DFT results

We ran r²SCAN+DMFT at 600 K with a fixed double counting on Mo2Co21B6 (Fm-3m) and found that its sensitivity of the electrical resistivity to a factor-of-ten decrease in the assumed scattering rate is 35 %, its paramagnetic PF (DMFT, 600 K) is 0.0 μW/(cm K²) and its κ<sub>e</sub>(600 K) from paramagnetic DMFT is 16.5 W/(m·K). We ran r²SCAN+DMFT at 600 K with a fixed double counting on 12R-Ba<sub>4</sub>ZrRu<sub>3</sub>O<sub>12</sub> (double counting: fixed, bands: r2scan, kelvin: 600) and found that its sensitivity of the electrical resistivity to a factor-of-ten decrease in the assumed scattering rate is 12 %, its paramagnetic PF (DMFT, 600 K) is 0.2 μW/(cm K²) and its κ<sub>e</sub>(600 K) from paramagnetic DMFT is 1.1 W/(m·K). When Mn<sub>2</sub>Co<sub>3</sub>Al (Cmmm) is calculated with r²SCAN+DMFT at 600 K with a fixed double counting, the sensitivity of the electrical resistivity to a factor-of-ten decrease in the assumed scattering rate is 6 %, the paramagnetic PF (DMFT, 600 K) is 1.6 μW/(cm K²) and the κ<sub>e</sub>(600 K) from paramagnetic DMFT is 9.5 W/(m·K). When Th<sub>2</sub>Mn<sub>2</sub>C<sub>3</sub> (C2/m) (double counting: fixed, bands: r2scan, kelvin: 600) is calculated with r²SCAN+DMFT at 600 K with a fixed double counting, the sensitivity of the electrical resistivity to a factor-of-ten decrease in the assumed scattering rate is 60 %. We ran r²SCAN+DMFT at 600 K with U = 2.5 eV, J = 0.1 eV and a fixed double counting on D03 Fe<sub>3</sub>Al (u: 2.5, j: 0.1, double counting: fixed, bands: r2scan, kelvin: 600) and found that its sensitivity of the electrical resistivity to a factor-of-ten decrease in the assumed scattering rate is 61 %. We ran r²SCAN+DMFT at 600 K on Mn<sub>4</sub>N<sub>3</sub> (I4/mmm) and found that its sensitivity of the electrical resistivity to a factor-of-ten decrease in the assumed scattering rate is 2 %, its κ<sub>e</sub>(600 K) from paramagnetic DMFT is 7.7 W/(m·K) and its paramagnetic PF (DMFT, 600 K) is 1.0 μW/(cm K²). When hexagonal Mn<sub>5</sub>Si<sub>3</sub> (P6<sub>3</sub>/mcm) (j: 1.1, double counting: fixed, bands: r2scan, kelvin: 600) is calculated with r²SCAN+DMFT at 600 K with J = 1.1 eV and a fixed double counting, the sensitivity of the electrical resistivity to a factor-of-ten decrease in the assumed scattering rate is 2 %, the paramagnetic PF (DMFT, 600 K) is 0.1 μW/(cm K²) and the κ<sub>e</sub>(600 K) from paramagnetic DMFT is 7.2 W/(m·K). When Fe4Pd5 (I4/mmm) (double counting: fixed, bands: pbesol, kelvin: 600) is calculated with PBEsol+DMFT at 600 K with a fixed double counting, the sensitivity of the electrical resistivity to a factor-of-ten decrease in the assumed scattering rate is 7 %, the paramagnetic PF (DMFT, 600 K) is 0.3 μW/(cm K²) and the κ<sub>e</sub>(600 K) from paramagnetic DMFT is 14.7 W/(m·K). When Mn<sub>3</sub>Co<sub>4</sub>Ge (I4/mmm) is calculated with r²SCAN+DMFT at 600 K with a fixed double counting, the sensitivity of the electrical resistivity to a factor-of-ten decrease in the assumed scattering rate is 6 %, the paramagnetic PF (DMFT, 600 K) is 0.6 μW/(cm K²) and the κ<sub>e</sub>(600 K) from paramagnetic DMFT is 9.2 W/(m·K). When MnFe<sub>5</sub>Al<sub>6</sub> (C2/m) (double counting: fixed, bands: r2scan, kelvin: 600) is calculated with r²SCAN+DMFT at 600 K with a fixed double counting, the sensitivity of the electrical resistivity to a factor-of-ten decrease in the assumed scattering rate is 50 %. We ran r²SCAN+DMFT at 600 K with a fixed double counting on Fe<sub>4</sub>CoGe (P4/mmm) and found that its sensitivity of the electrical resistivity to a factor-of-ten decrease in the assumed scattering rate is 6 %, its paramagnetic PF (DMFT, 600 K) is 0.4 μW/(cm K²) and its κ<sub>e</sub>(600 K) from paramagnetic DMFT is 12.6 W/(m·K). When HfMn<sub>2</sub>Ga<sub>5</sub> (I4/mmm) is calculated with r²SCAN+DMFT at 600 K with a fixed double counting, the sensitivity of the electrical resistivity to a factor-of-ten decrease in the assumed scattering rate is 3 %, the paramagnetic PF (DMFT, 600 K) is 0.0 μW/(cm K²) and the electronic contribution to the thermal conductivity at 600 K (DMFT) is 9.4 W/(m·K). We ran r²SCAN+DMFT at 600 K with a fixed double counting on Cr<sub>2</sub>Pt<sub>2</sub>AlGe (P-6m2) and found that its sensitivity of the electrical resistivity to a factor-of-ten decrease in the assumed scattering rate is 8 %, its paramagnetic PF (DMFT, 600 K) is 0.1 μW/(cm K²) and its κ<sub>e</sub>(600 K) from paramagnetic DMFT is 12.2 W/(m·K). When 4H hexagonal perovskite BaRhO<sub>3</sub> is calculated with r²SCAN+DMFT at 600 K, the sensitivity of the electrical resistivity to a factor-of-ten decrease in the assumed scattering rate is 59 %. We ran r²SCAN+DMFT at 600 K with a fixed double counting on MnPtSb (F-43m) and found that its sensitivity of the electrical resistivity to a factor-of-ten decrease in the assumed scattering rate is 5 %, its paramagnetic PF (DMFT, 600 K) is 1.2 μW/(cm K²) and its electronic contribution to the thermal conductivity at 600 K (DMFT) is 8.9 W/(m·K). We ran r²SCAN+DMFT at 600 K with a fixed double counting on TiNiSi-type MnCoSi and found that its sensitivity of the electrical resistivity to a factor-of-ten decrease in the assumed scattering rate is 1 %, its paramagnetic PF (DMFT, 600 K) is 1.0 μW/(cm K²) and its κ<sub>e</sub>(600 K) from paramagnetic DMFT is 7.0 W/(m·K). We ran r²SCAN+DMFT at 600 K with J = 1.2 eV and a fixed double counting on L12 MnNi<sub>3</sub> (Pm-3m) (j: 1.2, double counting: fixed, bands: r2scan, kelvin: 600) and found that its sensitivity of the electrical resistivity to a factor-of-ten decrease in the assumed scattering rate is 32 %, its paramagnetic PF (DMFT, 600 K) is 2.4 μW/(cm K²) and its κ<sub>e</sub>(600 K) from paramagnetic DMFT is 22.8 W/(m·K). We ran r²SCAN+DMFT at 600 K with a fixed double counting on Mn<sub>4</sub>Fe<sub>2</sub>Ga<sub>3</sub> (I4/mmm) (double counting: fixed, bands: r2scan, kelvin: 600) and found that its sensitivity of the electrical resistivity to a factor-of-ten decrease in the assumed scattering rate is 1 %, its paramagnetic PF (DMFT, 600 K) is 0.1 μW/(cm K²) and its electronic contribution to the thermal conductivity at 600 K (DMFT) is 8.92 W/(m·K). We ran r²SCAN+DMFT at 600 K with J = 0.55 eV and a fixed double counting on ScMn<sub>6</sub>Ge<sub>6</sub> (P6/mmm) (j: 0.55, double counting: fixed, bands: r2scan, kelvin: 600) and found that its sensitivity of the electrical resistivity to a factor-of-ten decrease in the assumed scattering rate is 18 % and its κ<sub>e</sub>(600 K) from paramagnetic DMFT is 12.8 W/(m·K). We ran r²SCAN+DMFT at 600 K with J = 0.2 eV and a fixed double counting on FeCoB<sub>2</sub> (P2<sub>1</sub>/m) (j: 0.2, double counting: fixed, bands: r2scan, kelvin: 600) and found that its sensitivity of the electrical resistivity to a factor-of-ten decrease in the assumed scattering rate is 72 %. We ran PBEsol+DMFT at 600 K on CaCu<sub>3</sub>Mn<sub>2</sub>Ru<sub>2</sub>O<sub>12</sub> (C2/m) and found that its sensitivity of the electrical resistivity to a factor-of-ten decrease in the assumed scattering rate is 18 %, its κ<sub>e</sub>(600 K) from paramagnetic DMFT is 3.2 W/(m·K) and its paramagnetic PF (DMFT, 600 K) is 0.2 μW/(cm K²). We ran r²SCAN+DMFT at 600 K with a fixed double counting on Mn<sub>12</sub>Fe<sub>17</sub> (I-43m) and found that its sensitivity of the electrical resistivity to a factor-of-ten decrease in the assumed scattering rate is 4 %, its paramagnetic PF (DMFT, 600 K) is 1.0 μW/(cm K²) and its κ<sub>e</sub>(600 K) from paramagnetic DMFT is 13.8 W/(m·K). We ran r²SCAN+DMFT at 600 K with a fixed double counting on MnPtAl (P-62m) and found that its sensitivity of the electrical resistivity to a factor-of-ten decrease in the assumed scattering rate is 3 %, its paramagnetic PF (DMFT, 600 K) is 0.2 μW/(cm K²) and its κ<sub>e</sub>(600 K) from paramagnetic DMFT is 9.6 W/(m·K). When Co2MnAl (Fm-3m) is calculated with r²SCAN+DMFT at 600 K with a fixed double counting, the sensitivity of the electrical resistivity to a factor-of-ten decrease in the assumed scattering rate is 12 %, the paramagnetic PF (DMFT, 600 K) is 0.3 μW/(cm K²) and the κ<sub>e</sub>(600 K) from paramagnetic DMFT is 7.6 W/(m·K). We ran r²SCAN+DMFT at 600 K with a fixed double counting on MnPtSb6 (C2/m) and found that its sensitivity of the electrical resistivity to a factor-of-ten decrease in the assumed scattering rate is 15 % and its electronic contribution to the thermal conductivity at 600 K (DMFT) is 3.7 W/(m·K). We ran r²SCAN+DMFT at 600 K with a fixed double counting on FeCo<sub>4</sub>Ga (C2/m) and found that its sensitivity of the electrical resistivity to a factor-of-ten decrease in the assumed scattering rate is 8 %, its paramagnetic PF (DMFT, 600 K) is 0.3 μW/(cm K²) and its κ<sub>e</sub>(600 K) from paramagnetic DMFT is 13.7 W/(m·K). When Fe3Rh (P4/mmm) is calculated with r²SCAN+DMFT at 600 K with a fixed double counting, the sensitivity of the electrical resistivity to a factor-of-ten decrease in the assumed scattering rate is 9 %, the paramagnetic PF (DMFT, 600 K) is 0.0 μW/(cm K²) and the κ<sub>e</sub>(600 K) from paramagnetic DMFT is 19.1 W/(m·K). We ran r²SCAN+DMFT at 600 K with J = 0.6 eV and a fixed double counting on L12 FeNi3 (Pm-3m) (j: 0.6, double counting: fixed, bands: r2scan, kelvin: 600) and found that its sensitivity of the electrical resistivity to a factor-of-ten decrease in the assumed scattering rate is 12 %, its paramagnetic PF (DMFT, 600 K) is 0.0 μW/(cm K²) and its κ<sub>e</sub>(600 K) from paramagnetic DMFT is 22.8 W/(m·K). We ran r²SCAN+DMFT at 600 K with a fixed double counting on Y<sub>2</sub>Co<sub>3</sub>Ge<sub>5</sub> (Ibam) and found that its sensitivity of the electrical resistivity to a factor-of-ten decrease in the assumed scattering rate is 73 %. When FeNi<sub>7</sub> (Fm-3m) is calculated with r²SCAN+DMFT at 600 K with a fixed double counting, the sensitivity of the electrical resistivity to a factor-of-ten decrease in the assumed scattering rate is 30 % and the κ<sub>e</sub>(600 K) from paramagnetic DMFT is 29.0 W/(m·K). We ran r²SCAN+DMFT at 600 K with J = 1.5 eV and a fixed double counting on Fe6CoGe (R-3m) (j: 1.5, double counting: fixed, bands: r2scan, kelvin: 600) and found that its sensitivity of the electrical resistivity to a factor-of-ten decrease in the assumed scattering rate is 2 %, its paramagnetic PF (DMFT, 600 K) is 0.1 μW/(cm K²) and its κ<sub>e</sub>(600 K) from paramagnetic DMFT is 10.0 W/(m·K). We ran r²SCAN+DMFT at 600 K with a fixed double counting on VFe6Ge (P4/mmm) and found that its sensitivity of the electrical resistivity to a factor-of-ten decrease in the assumed scattering rate is 4 %, its paramagnetic PF (DMFT, 600 K) is 2.3 μW/(cm K²) and its κ<sub>e</sub>(600 K) from paramagnetic DMFT is 9.2 W/(m·K).